Computed values

r2SCAN gives hexagonal Hf₃Zr₃CoBi₂ (P6̄2m, no. 189) (biaxially strained by +1% in the (0001) plane) a unit cell dimension a of 7.921 Å, a c lattice constant of 3.616 Å, a crystal density of 10.87 g/cm3, a nearest-neighbor distance averaged over all atoms of 2.831 Å, a shortest Bi–neighbor distance in the first coordination shell of 3.037 Å and a maximum distance from Bi to its first-shell neighbors of 3.123 Å.
r2SCAN gives trigonal SnGe₄Si₇ (P3m1, no. 156) a unit cell dimension a of 3.956 Å, a c lattice constant of 19.48 Å, a crystal density of 3.809 g/cm3 and a nearest-neighbor distance averaged over all atoms of 2.402 Å.